{"compound": "CaNiIn", "space_group": "C2/m", "method": "r²SCAN", "real relative permittivity (n² − k²) at 633 nm": -5.6, "imaginary permittivity ε″ at 633 nm": 14}
{"compound": "MgIn2Ga4", "space_group": "Cmmm", "method": "r²SCAN", "mean atoms-in-molecules (AIM) charge on Mg [e]": 1.54, "mean atoms-in-molecules (AIM) charge on In [e]": 0.13, "mean atoms-in-molecules (AIM) charge on Ga [e]": -0.45}
{"compound": "Tl8NpSe6", "space_group": "R-3", "method": "r2SCAN+rVV10", "electric field gradient Vzz at Se [×10²¹ V/m²]": 6.16, "EFG asymmetry parameter η at the Se site": 0.77}
{"compound": "BaHfN2", "space_group": "I-42d", "method": "r²SCAN", "CBM effective mass [m_e]": 1.30}